{"formula": "Co2CuAl2", "sg": "I4/mmm", "case": "(110) slab, 8.0 Å thick film", "xc": "MACE-MPA-0 (machine-learned potential)", "surface energy [J/m^2]": 1.56}
{"formula": "MgHf4N5", "sg": "I4/m", "case": "(110) slab, 10.0 Å thick film", "xc": "HSE12s", "remark": "doubtful: it includes the strain energy of another functional's geometry", "surface energy [J/m^2]": 2.63}
{"formula": "Sn3PtS8", "sg": "R-3m", "xc": "HSE06+D3", "calculated E_gap [eV]": 2.04}
{"formula": "Pt5PdCu4", "sg": "P4/mmm", "case": "(110) slab, 7.7 Å thick film", "xc": "r2SCAN+SOC", "remark": "doubtful", "D(E) averaged from about 0.2 eV below to about 0.2 eV above E_F [states/eV per atom]": 0.999}